{"compound": "Be₄TeO₇", "space_group": "F-43m, cubic", "method": "HSE06", "calculated least direct gap [eV]": 3.67, "density [g/cm³]": 4.23, "energy above competing phases [meV/atom]": -71, "experiment": "density = 4.2 g/cm³ (cubic, powder, measured density)"}